DFT results

Q: What does r²SCAN give for zinc interstitial in amorphous Si2N2O (total cell charge +2, mean over cells of the lowest-energy site) (remark: this method missed its lab check; a learned potential made the glass; the guest binds to a flaw of the glass in some cells)?
A: The distance from Zn to its nearest atom is 1.91 Å.

Task: estimate the r²SCAN result for zinc interstitial in amorphous HfO2 (total cell charge 0, mean over cells of the lowest-energy site) (remark: this method missed its lab check; a learned potential made the glass; charge or spin leaves the guest in some cells).
Answer: distance from Zn to its nearest atom 1.98 Å